The band of the bend of OH bonded to Hf and Si (mixed with the Hf-O stretch of OH bonded to Hf; the lower in wavenumber of 2 such; one mode per cell) at the reacting site after the step O-Hf(C5H5)(OH)2* + H2O → O-Hf(OH)3* + CpH (earlier: HfCp(NMe2)3 binds at O-H and loses NMe2 as HNMe2, then H2O replaces the grafted group's NMe2 with OH, releasing HNMe2 (twice)) on α-cristobalite SiO₂(101) with a single-silanol density of 4.9 nm⁻² (lateral cell size 1.6 nm²) was studied in r2SCAN+rVV10 (remark: such values missed their lab check in r2SCAN+rVV10; the product may have lower forms; less sure, as it couples to atoms that were held), where its harm. freq. equals 603 cm^-1 and its ν̃_harm with H replaced by ²H equals 453 cm^-1.